Simulation summary

HSE06 hybrid DFT run on Np (No. 229) finished: density of states within about 0.2 eV of the Fermi energy = 2.530 states/eV per atom, average band velocity magnitude at E_F = 3.841 10⁵ m/s
WC run on Fe₂Pt₇ (No. 162) finished: density of states within about 0.2 eV of the Fermi energy = 0.891 states/eV per atom, spin polarisation near the Fermi level = -22.82 %, maximum atom-resolved spin moment = 3.183 μB
AM05 run on BaCdPt (No. 129), +2.4% biaxial strain in the (001) plane finished: density of states within about 0.2 eV of the Fermi energy = 0.289 states/eV per atom
DFT (PBEsol) run on SrPtGa₂Ge (No. 107), at 10 GPa finished: density of states within about 0.2 eV of the Fermi energy = 0.351 states/eV per atom
HSE06 hybrid DFT run on YPt₂Pb (No. 194) finished: density of states within about 0.2 eV of the Fermi energy = 0.371 states/eV per atom
OFR2 run on La₂Ni₃ZnSb₄ (No. 115), -0.5% uniaxial strain along [110] (remark: doubtful: the average over energy may be far from the value at the Fermi level itself, and can even change the other way) finished: density of states within about 0.2 eV of the Fermi energy = 0.394 states/eV per atom
TM run on VSn₂S₄Se₂ (No. 164) finished: density of states within about 0.2 eV of the Fermi energy = 0.412 states/eV per atom, spin polarisation near the Fermi level = 87.09 %, maximum atom-resolved spin moment = 1.349 μB
DFT (PBEsol) run on TiTaNbCo (No. 216) finished: density of states within about 0.2 eV of the Fermi energy = 0.972 states/eV per atom, Hill-averaged shear modulus G_H = 71.97 GPa, VRH-averaged elastic modulus E = 191.6 GPa, elastic constant C11 = 319.8 GPa, elastic constant C12 = 123.1 GPa, elastic constant C44 = 58.30 GPa